First-principles data

Formula, Case, Functional, Remark, Result
amorphous 2:1:3 indium-gallium-zinc oxide, "O atom (bonded to 2 In, 1 Ga and 1 Zn; 2.78 Å from the defect) at an O vacancy holding one H (charge +1; as H on metal; the missing O was bonded to 1 In, 1 Ga and 1 Zn; nearest metals Zn at 1.9 Å, In at 2.2 Å, In at 3.0 Å, Zn at 3.1 Å and Zn at 3.1 Å)", DFT (r2SCAN), "such values missed their lab check; a learned potential made the glass; includes a lasting rearrangement of the glass; the sign means little, as η is near 1", nuclear quadrupole coupling constant C_Q of ¹⁷O 1.74 MHz; EFG asymmetry parameter η 0.97
amorphous In-Ga-Zn oxide (In:Ga:Zn = 1:4:1), "O atom (bonded to 1 In and 2 Ga; 2.96 Å from the defect) (the lower in coupling of 2 such) at an O vacancy (charge +2; the missing O was bonded to 1 In, 2 Ga and 1 Zn; nearest metals In at 2.4 Å, Ga at 2.5 Å, Zn at 2.7 Å, Ga at 2.8 Å and Zn at 3.2 Å)", LAK on r2SCAN geometries, "such values missed their lab check; a learned potential made the glass; includes a lasting rearrangement of the glass; the sign means little, as η is near 1", nuclear quadrupole coupling constant C_Q of ¹⁷O 5.32 MHz